crystal, symmetry, system, functional, result
CoCu6Ni6Rh, "Pm, monoclinic", -, r²SCAN, volume 11.3 Å³ per atom
Nb2S4Se2W, "Cm, monoclinic", "atomically thin sheet, layer count 1", r²SCAN, density of states within about 0.2 eV of the Fermi level 0.639 states/eV per atom